Simulation summary

Task: estimate the DFT-HSE06 result for a slab cut parallel to the (10-10) plane of CaLa2Te3 (around 12 Å thick, {211} surface in the parent cubic setting, substitutional Y on the outermost La sites).
Answer: theoretical energy band gap 0.00 eV

Q: What does DFT-HSE06 give for La4PSe3 in I4/mmm?
A: The theoretical energy band gap is 0.00 eV.

Task: estimate the DFT-r2SCAN result for RhCoAl2 in No. 123 (remark: doubtful).
Answer: theoretical energy band gap 0.00 eV

Task: estimate the N12-SX result for the Sc3AuO6(100) surface in No. 2 (film 9.6 angstroms in thickness).
Answer: theoretical energy band gap 3.91 eV

Task: estimate the HSE12 result for the YNb2Ru3(110) surface in No. 123 (film 4.4 angstroms in thickness).
Answer: theoretical energy band gap 0.00 eV

Task: estimate the DFT-HSE06 result for the CaBi2O4(010) surface in No. 43 (film 8.9 angstroms in thickness).
Answer: theoretical energy band gap 3.30 eV

Task: estimate the DFT-r2SCAN result for the HgZnO2(11-20) surface in No. 166 (film 6.4 angstroms in thickness).
Answer: theoretical energy band gap 1.74 eV

Task: estimate the DFT-PBEsol result for LiCd2GaSe4 in No. 121.
Answer: theoretical energy band gap 1.32 eV